With RPBE//rev-vdW-DF2, we obtain for H adatom on Mo(321) already carrying 6.3 I atoms/nm² (slab cell with a surface area of 1.11 nm²) (remark: the same calculation in rev-vdW-DF2 missed its lab check on clean surfaces) a formation energy E_f with respect to gaseous H₂ of -0.46 eV and an adsorption energy difference from the bare surface (positive if weaker) of 0.23 eV.
Calculations on a gallium vacancy near the interface of Al₂SiO₅ with the (0001) surface of GaN (GaN/Al₂SiO₅, Ga-polar (0001) GaN at interface 1, 3.5 Å into GaN, 4×N coordination, EF at VBM of GaN, against α-Ga) with r2SCAN (remark: one site in one model; includes a wider rearrangement of the stack; not checked against measurements) yield a formation energy of the +1 charge state of 6.20 eV.
Calculations on NiCp adsorbed on Si-terminated NiSi2(111) precovered with 15.6 Ni per nm² (1.15 nm² cell) with optB88-vdW//rev-vdW-DF2 (remark: the same calculation in rev-vdW-DF2 missed its lab check on clean surfaces) yield a formation energy referenced to solid Ni and gas-phase CH₄ and H₂ of 4.71 eV.
Calculations on atomic Al adsorbed on Al/Co-terminated CoAl(110) precovered with 6.6 O per nm² (slab cell with a surface area of 0.91 nm²) with RPBE//rev-vdW-DF2 (remark: the same calculation in rev-vdW-DF2 missed its lab check on clean surfaces) yield a formation energy referenced to solid Al of -0.68 eV and an adsorption energy difference from the bare surface (positive if weaker) of -0.34 eV.
Calculations on atomic H on Me-amd/Rh(111) (2.5 Me-amd per nm²) (1.57 nm² cell, Me-amd: N,N'-dimethylacetamidinate) with optB88-vdW//rev-vdW-DF2 (remark: the same calculation in rev-vdW-DF2 missed its lab check on clean surfaces) yield a formation energy E_f with respect to gaseous H₂ of -0.44 eV.
Calculations on Zn_i near the amorphous SiO₂/amorphous InGaZnO₄ interface, model 2 (0.7 Å into the amorphous SiO2 from interface 1, bonded to 4 O at charge +2, bonded to 4 O at charge 0, Fermi level at the VBM of amorphous InGaZnO4, against hcp Zn) with HSE06 (remark: one site in one model; includes a wider rearrangement of the stack; a hybrid's energy for a metal is a doubtful reference; not checked against measurements) yield a formation energy of the +2 charge state of -5.44 eV and a formation energy of the 0 charge state of -0.14 eV.
With optB88-vdW//rev-vdW-DF2, we obtain for H/Ir(211) (EtCp precoverage 2.2 nm⁻²) (slab cell with a surface area of 1.82 nm²) (remark: the same calculation in rev-vdW-DF2 missed its lab check on clean surfaces) a formation energy E_f with respect to gaseous H₂ of -0.60 eV.
With RPBE//rev-vdW-DF2, we obtain for Ni(CH2CHCH2)Cp adsorbed on Ni-terminated δ-Ni2Si(100) (axes b < a < c) precovered with 3.8 Cl per nm² (slab cell with a surface area of 1.05 nm²) (remark: the same calculation in rev-vdW-DF2 missed its lab check on clean surfaces) a formation energy from gas-phase (allyl)(cyclopentadienyl)nickel of 0.26 eV and an adsorption energy difference from the bare surface (positive if weaker) of 1.56 eV.
Calculations on SiHCl2 adsorbed on Si-terminated tetragonal MoSi2(112) precovered with 8.1 Cl per nm² (1.24 nm² cell) with optB88-vdW//rev-vdW-DF2 (remark: the same calculation in rev-vdW-DF2 missed its lab check on clean surfaces; the surface itself rearranges; the layer rearranges into a lower form than its reference; the layer has a lower arrangement that the search missed; may include a further rebuilding of the surface) yield a formation energy w.r.t. HCl(g) + SiH₄(g) + H₂(g) of -1.07 eV.
With HSE06 (relaxed in HSE06), we obtain for interstitial O in loosely packed, low-density amorphous InGaZnO₄ (4.75 g/cm³) (site hosting a peroxide anion at net defect charge 0, cation–O distances 1.91 Å (Ga) and 2.03 Å (Zn) for one atom, 1.89 Å (Ga) and 2.20 Å (Zn) for the other, electron chemical potential at the CBM, ½O₂ reference state) (remark: a learned potential made the glass; not checked against measurements, and a related check on crystals missed; one site in one model; a lower form exists) an energy required to form the defect in charge state 0 of 1.01 eV.
With HSE06, we obtain for near-interface Zn_Hf in an a-HfO₂/a-InGaZnO₄ stack (a-HfO₂ side of interface 2, 0.5 Å in, bonded to 8 O, EF = E_VBM of amorphous InGaZnO₄, against elemental hcp Zn and hcp Hf) (remark: one site in one model; includes a wider rearrangement of the stack; not converged with the cell's size; a hybrid's energy for a metal is a doubtful reference; not checked against measurements) a formation energy of the +2 charge state of 6.58 eV and a formation energy of the +1 charge state of 8.12 eV.
Calculations on a missing Si atom close to the SiO₂/Si(111) heterointerface (in Si, d = 1.5 Å from interface 2, site CN = 4 (Si), EF − EV(Si) = 0, referenced to Si) with HISS (remark: one site in one model; a nearby site is lower; a lower state of another sort isn't counted; not checked against measurements) yield a formation energy of the -2 charge state of 7.29 eV.